First-principles data

| crystal | system | method | remark | reaction energy for formation from 0.5 TiO₂ (rutile) + 0.5 GeO₂ (rutile) [meV per formula unit] |
|---|---|---|---|---|
| rutile-based superlattice of TiO₂ and GeO₂ layered parallel to the (100) plane | 3 and 3 cation planes in turn, stress-free | HSE06 on r2SCAN+rVV10 geometries | not checked against measurements | 17.9 |